* PtP2 (C2/c): DFT-PBEsol (remark: without LO-TO splitting) top zone-centre optical mode 483 cm-1
* rhombohedral H₂TaNbO₆ (R3̄, no. 148): SevenNet-l3i5 (machine-learned potential) (remark: without LO-TO splitting) top zone-centre optical mode 1302 cm-1
* cubic sodium hexafluoroantimonate(V) (NaSbF₆) (Fm3̄m, no. 225), under uniaxial strain of +1.6% in the [110] direction, other dimensions fixed: DFT-PBEsol (remark: without LO-TO splitting) top zone-centre optical mode 626 cm-1
* trigonal ordered Sc₀.₅Al₀.₅N (P3m1, no. 156), at the lattice parameters of ScGaN₂: DFT-PBEsol (remark: without LO-TO splitting) top zone-centre optical mode 636 cm-1
* In2PAs (P-4m2), +1.6% biaxial strain in the (110) plane: PET-MAD-S 1.6+D3(BJ) (machine-learned potential) (remark: without LO-TO splitting) top zone-centre optical mode 294 cm-1
* Y3InC (Pm-3m), -2.4% biaxial strain in the (110) plane: DFT-r2SCAN (remark: without LO-TO splitting) top zone-centre optical mode 401 cm-1
* ZnIn2SiO6 (P4/mmm): DFT-r2SCAN (remark: without LO-TO splitting) top zone-centre optical mode 865 cm-1
* trigonal GeSbCl (P3m1, no. 156): DFT-PBEsol (remark: without LO-TO splitting) top zone-centre optical mode 209 cm-1
* antifluorite Na2Se (Fm-3m), +2% biaxial strain in the (110) plane, other dimensions held: DFT-PBEsol (remark: without LO-TO splitting) top zone-centre optical mode 176 cm-1
* trigonal In₂AlN₃ (P3̄m1, no. 164): DFT (LDA) (remark: without LO-TO splitting) top zone-centre optical mode 619 cm-1
* rhombohedral CdBe₃S₂Te₂ (R3m, no. 160): DFT-PBE (remark: without LO-TO splitting) top zone-centre optical mode 585 cm-1
* orthorhombic HfZrGe₂S₈ (Immm, no. 71): MACE-MPA-0 (machine-learned potential) (remark: without LO-TO splitting) top zone-centre optical mode 352 cm-1